Computed values

1. Ca$_2$AgZn$_3$ [Cm, monoclinic]: r²SCAN net magnetic moment 0.0 μB per atom
2. Ta6Mo5Mn [Immm]: r²SCAN net magnetic moment 0.0 μB per atom
3. As$_2$S$_5$ [Fdd2, orthorhombic]: r²SCAN net magnetic moment 0.0 μB per atom
4. Cs3OI [P63/mmc]: r²SCAN net magnetic moment 0.0 μB per atom
5. La$_2$MnSb$_4$ [P-4m2, tetragonal]: r²SCAN net magnetic moment 0.7 μB per atom
6. glaserite-type Rb$_3$NaRu$_2$O$_8$: r²SCAN net magnetic moment 0.0 μB per atom
7. fluorite-type LaH2 [Fm-3m]: r²SCAN net magnetic moment 0.0 μB per atom
8. MnVTe$_3$ [P2$_1$/m, monoclinic]: r²SCAN net magnetic moment 1.2 μB per atom
9. stannite CuZn$_2$GaSe$_4$: r²SCAN net magnetic moment 0.0 μB per atom
10. Sc$_3$CO$_2$ [Immm, orthorhombic]: r²SCAN net magnetic moment 0.0 μB per atom
11. CaMg$_2$N$_2$ [P-3m1, trigonal]: r²SCAN net magnetic moment 0.0 μB per atom
12. BaBe$_2$P$_2$ [I4/mmm, tetragonal]: r²SCAN net magnetic moment 0.0 μB per atom